| compound | symmetry | system | method | maximum first-shell bond length around oxygen [Å] | mean ε_trans [%] |
|---|---|---|---|---|---|
| ordered Ge0.5Si0.5O2 | P21 | +3% [100] uniaxial strain | PBEsol | 1.755 | -0.085 |